First-principles data

Crystal, Space group, Case, Theory, "ωE (stiffest axis, all other atoms clamped) [cm^-1]", Einstein wavenumber along the intermediate principal axis (all other atoms fixed) [cm^-1], Single-atom vibrational frequency in the softest direction with all other atoms frozen [cm^-1]
quartz (SiO₂), P3₂21, "carbon replacing silicon paired with carbon replacing oxygen (CSi–CO), charge +1, C1 symmetry, atom: the defect's C with the longer distance to its nearest O, with 1 O, 1 C and 1 Si as neighbours", r2SCAN meta-GGA, 1042, 951, 455